ScCu4Ga in Cmmm (on the lattice of YCu4Ga) was studied in PBEsol, where its dimensionless electron–phonon coupling λ$_{el}$-ph equals 0.477 and its electron mean free path (EMFP) at 300 K equals 5.865 nm.
Within r2SCAN, ordered Cs$_{0.2}$K$_{0.8}$Cl in Immm (keeping the CsRb$_{4}$Cl$_{5}$ lattice) is found to have a calculated lowest direct bandgap of 5.261 eV.
ordered Sn$_{1.5}$Ge$_{1.5}$Pb$_{2}$ in R3m was studied in r2SCAN, where its wavenumber of the lowest-lying optical phonon at the Brillouin zone centre (negative if imaginary) equals 17.31 cm⁻¹.
Within mTASK, MoCu$_{4}$Al$_{3}$ in P4/mmm (keeping the MoRu$_{4}$Al$_{3}$ lattice) is found to have a net magnetic moment μ of 0.2 μB/atom.
Within PBEsol, Ag1 Cu1 K2 Te2 in P$\bar{6}$m2 (remark: without LO-TO splitting) is found to have an ω$_{max}$(Γ) of 180 cm⁻¹.
Within r2SCAN, WTiSi3C5 in P3m1 (-0.8% uniaxial strain along [11-20]) (remark: without LO-TO splitting) is found to have an ω$_{max}$(Γ) of 832 cm⁻¹.
Within r2SCAN, SnCdHgZnS$_{4}$ in Pm is found to have an average volume per atom of 27 Å³ per atom.
Within PBEsol, ordered Hg$_{0.25}$Zn$_{0.75}$Se in P3m1 (remark: without LO-TO splitting) is found to have an ω$_{max}$(Γ) of 231 cm⁻¹.